With SCAN+rVV10, we obtain for MgMoSe4 (C2/c) a calculated band gap of 0.00 eV.
With DFT (r2SCAN), we obtain for Ni₂CuGa (I4̄m2, #119) a crystal density of 9.155 g cm⁻³, a mean nearest-neighbour distance of 2.516 Å, a length of lattice vector a of 3.591 Å, a cell parameter along the c axis of 7.052 Å and a mean distance d_avg of the 12 nearest atoms from the Ga site of 2.524 Å.
Calculations on ordered In₀.₅Ga₀.₅S₀.₅Te₀.₅ (P3̄m1, #164) with HSE06+D3(BJ) yield a frequency of the lowest Γ-point optical mode (negative values denote imaginary frequencies) of 24.47 1/cm.
Calculations on PdAuIn2 (Fm-3m) with SCAN yield a density of states within about 0.2 eV of the Fermi energy of 0.245 states/eV per atom and an average band velocity magnitude at EF of 11.27 10⁵ m/s.